{"formula": "RbNbO3", "sg": "P4mm, no. 99", "xc": "HSEsol", "calculated minimum vertical gap between the valence and conduction bands [eV]": 4.14, "calculated band gap with SOC [eV]": 3.10, "mass density [g/cm^3]": 4.74, "energy relative to the most stable decomposition products [meV/atom]": 29}
{"formula": "LaMg8Al4", "sg": "I4/mmm, no. 139", "xc": "r²SCAN", "magnetic moment [Bohr magnetons per atom]": 0.0}
{"formula": "Ba4LaO5", "sg": "I4", "xc": "r²SCAN", "G [GPa]": 39, "Young's modulus E [GPa]": 99}
{"formula": "DyHCl2", "sg": "P21/m", "xc": "r2SCAN+rVV10", "volume [Å^3/atom]": 20}